Simulation summary

c-BN, vacancy-Si pair (Vac_N–Si_B), charge 0, spin 1, about C3v symmetry, nucleus: N with 4 B at 1.56 to 1.58 Å, 3.39 Å from the atom with the most spin, mean of 3 alike
functional: r2SCAN on HSE06 geometries
remark: in a test radical the isotropic part was over 25% off the all-electron value
isotropic ¹⁴N hfcc: -0.68 MHz
axial part b of the ¹⁴N hyperfine interaction (A∥ = a_iso + 2b): 0.39 MHz

AlN, substitutional Cr impurity at the Al site, charge 0, spin 3/2, about Cs symmetry, nucleus: N with 3 Al at 1.89 Å and 1 Cr at 1.97 Å, 1.97 Å from the atom with the most spin
functional: PBEsol on HSE06 geometries
isotropic ¹⁴N hfcc: -2.80 MHz
axial part b of the ¹⁴N hyperfine interaction (A∥ = a_iso + 2b): -0.81 MHz
¹⁴N nuclear quadrupole coupling constant: 0.81 MHz
spin-up minus spin-down electron count in the atom's Voronoi cell: 0.028 electrons